Simulation summary

With r²SCAN+rVV10, we obtain for the reaction BH2* → BH* + H* (decomposition of an adsorbed fragment; the group's H moves to a surface Si atom that is three or more bonds from its site, and its B atom bonds to a surface Si atom that is two bonds from its site) at neighbouring atoms of two dimers in one row (Si-BH2 and Si-H) on otherwise clean Si(001)-2×1 (2.36 nm² cell) (remark: the reference surface isn't in its lowest form; the surface rearranged as it relaxed) a R(H-Si) in the transition-state geometry, new bond of 1.90 Å, a R(B-Si) in the transition-state geometry, new bond of 2.08 Å, a transition-state interatomic distance of the B–H bond broken in the reaction of 2.03 Å and a lower bound on the imaginary mode frequency at the first-order saddle point of 1103 cm-1.